Calculated properties

| formula | space group | system | method | remark | result |
|---|---|---|---|---|---|
| Al | No. 225 | W substitutional (W(Al)) | LAK + defect scattering theory | - | residual resistivity in the dilute limit 8.42 μΩ cm per at.% |
| C | Fd-3m | Tl on C's site at the intrinsic stacking fault on (111), charge -1 | DFT (r2SCAN) | - | Bader charge of Tl (on the site nearest the fault plane) 0.96 e; distance from Tl to its nearest atom (on the site nearest the fault plane) 1.919 Å; Bader charge of Tl (far from the fault) 0.94 e; distance from Tl to its nearest atom (far from the fault) 1.927 Å |
| O vacancy holding one H in amorphous In-Zn oxide (In:Zn = 2:1) | - | charge state 0, H bonded to Zn (1.72 Å) and In (1.87 Å), closest O 2.65 Å away from H | DFT (r2SCAN) | a learned potential made the glass | Bader charge of H -0.38 e |
| zinc-blende AlAs | - | Hf-on-Al substitution (Hf(Al)), q = +1, n_def = 1 × 10²⁰ cm⁻³, no scattering by free carriers | PBEsol (partly with r²SCAN force constants) + T-matrix and Boltzmann transport | the same calculation in r2SCAN missed its lab check on dopants that give free carriers; the defect's scattering is probably a little low | lattice thermal conductivity at 300 K (with only the defect's force-constant change) 33.9 W/(m K) |
| B13C2 | No. 166 | - | optB88-vdW//rev-vdW-DF2 | not checked against measurements | harmonic free energy of formation at 200 °C -0.108 eV/atom; harmonic free energy of formation at 300 °C -0.109 eV/atom; harmonic free energy of formation at 400 °C -0.110 eV/atom |
| amorphous SiO2 with a methylated surface, used as a model of SiOCH, having 2.8 Si-CH3 and 1.4 OH per square nanometer | - | tricarbonyl(1,3-cyclohexadiene)ruthenium adsorbed on a full inhibitor layer of bis(dimethylamino)dimethylsilane (bound by SiMe2(NMe2)2 + H* → SiC4H12N* + C2H7N; 0.7 per nm²), A = 1.45 nm² per cell | transition-state theory on optB88-vdW//r²SCAN+rVV10 | not checked against measurements; one patch of a glass that a learned potential made; the slab may have a lower form; with estimated vibrations | log10 of the rate constant of molecular desorption in s⁻¹ (150 °C) 9.5; log10 of the rate constant of molecular desorption in s⁻¹ (250 °C) 11.1; log10 of the rate constant of molecular desorption in s⁻¹ (350 °C) 12.2 |
| cubic InP | No. 216 | Na-on-In substitution (Na(In)), defect charge -2, carrier-phonon scattering not included | HSE06 (partly with r²SCAN force constants) + T-matrix and Boltzmann transport | the same calculation in r2SCAN missed its lab check on dopants that give free carriers; the defect's scattering is probably a little low | threshold defect concentration (lowering the lattice thermal conductivity at 300 K by 10%) 1.3e+18 cm⁻³; threshold defect concentration (lowering the lattice thermal conductivity at 300 K by 50%) 2.2e+19 cm⁻³ |
| interstitial H in amorphous In-Zn oxide (In:Zn = 1:1) | - | 162-atom sample no. 1 | HISS | a learned potential made the glass; not checked against measurements | transition level below conduction band (+1/-1, between each charge's most stable site, counting only the hydride at -1) -0.72 eV; transition level below conduction band (+1/-1, between each charge's most stable site) -0.06 eV |